| crystal | system | method | remark | result |
|---|---|---|---|---|
| amorphous In-Ga-Zn oxide (In:Ga:Zn = 2:2:1) | In atom (with a share of the trapped electrons; neighbours O at 2.17, 2.18, 2.23, 2.27 and 2.60 Å; nearest metal Ga at 2.61 Å; 3.3 Å from the defect) at interstitial H (charge -1; as a hydroxyl; nearest metals Ga at 2.3 Å, In at 2.6 Å, In at 2.7 Å, Ga at 2.7 Å and In at 2.9 Å) | LAK on r²SCAN geometries | such values missed their lab check, which had only other elements; a learned potential made the glass; the structure isn't a minimum in HSE06; metals trap two of the electrons, and in HSE06 such forms are almost never as stable as charge +1 | quadrupole coupling C_Q of ¹¹⁵In -186 MHz; field-gradient asymmetry η 0.56 |
| InGaZnO₄ (amorphous, quench rate = 270 K/ps) | In atom (bonded to 6 O; 3.53 Å from the defect) at an O vacancy (charge 0; the missing O was bonded to 1 In, 1 Ga and 2 Zn; nearest metals Zn at 1.7 Å, Zn at 1.7 Å, Ga at 1.7 Å, In at 2.4 Å and In at 3.4 Å) | LAK on r²SCAN geometries | such values missed their lab check, which had only other elements; a learned potential made the glass; includes a lasting rearrangement of the glass; the sign means little, as η is near 1 | quadrupole coupling C_Q of ¹¹⁵In -174 MHz |
| amorphous 10:1:1 indium-gallium-zinc oxide | In atom (bonded to 6 O at 2.13 to 2.40 Å), quenched sample no. 4, free of defects | HSE06 on r²SCAN geometries | such values missed their lab check, which had only other elements; a learned potential made the glass | quadrupole coupling C_Q of ¹¹⁵In 209 MHz |
| amorphous oxide of In and Ga in the atomic ratio 3:1 | In atom (bonded to 5 O; 3.14 Å from the defect) at interstitial H (charge -1; as a hydroxyl; nearest metals In at 2.5 Å, In at 2.5 Å, In at 2.8 Å, In at 3.0 Å and In at 3.1 Å) | HSE06 on r²SCAN geometries | such values missed their lab check, which had only other elements; a learned potential made the glass; it may ionize in a larger cell; metals trap two of the electrons, and in HSE06 such forms are almost never as stable as charge +1; includes a lasting rearrangement of the glass | quadrupole coupling C_Q of ¹¹⁵In 310 MHz |
| amorphous oxide of In and Zn in the atomic ratio 5:1 | In atom (bonded to 6 O at 2.03 to 2.46 Å), quenched sample no. 2, free of defects | r²SCAN with semicore states | such values missed their lab check, which had only other elements; a learned potential made the glass | quadrupole coupling C_Q of ¹¹⁵In -344 MHz |
| amorphous 2:1:1 indium-gallium-zinc oxide | In atom (bonded to 6 O; 3.89 Å from the defect) at interstitial H (charge -1; as a hydroxyl; nearest metals In at 2.5 Å, In at 2.7 Å, Zn at 2.8 Å, Zn at 2.8 Å and In at 2.9 Å) | r2SCAN meta-GGA | such values missed their lab check, which had only other elements; a learned potential made the glass; the structure isn't a minimum in HSE06; metals trap two of the electrons, and in HSE06 such forms are almost never as stable as charge +1; includes a lasting rearrangement of the glass | quadrupole coupling C_Q of ¹¹⁵In 231 MHz; field-gradient asymmetry η 0.89 |
| amorphous oxide of In and Ga in the atomic ratio 2:1 | In atom (bonded to 5 O at 2.08 to 2.24 Å), quenched sample no. 1, free of defects | HSE06 on r²SCAN geometries | such values missed their lab check, which had only other elements; a learned potential made the glass | quadrupole coupling C_Q of ¹¹⁵In 205 MHz |
| amorphous 3:1:2 indium-gallium-zinc oxide | In atom (bonded to 6 O; 3.94 Å from the defect) at interstitial H (charge -1; as a hydroxyl; nearest metals Ga at 2.5 Å, In at 2.8 Å, Zn at 2.8 Å, Zn at 3.2 Å and Ga at 3.3 Å) | r2SCAN meta-GGA | such values missed their lab check, which had only other elements; a learned potential made the glass; it may ionize in a larger cell; metals trap two of the electrons, and in HSE06 such forms are almost never as stable as charge +1 | quadrupole coupling C_Q of ¹¹⁵In 249 MHz; field-gradient asymmetry η 0.70 |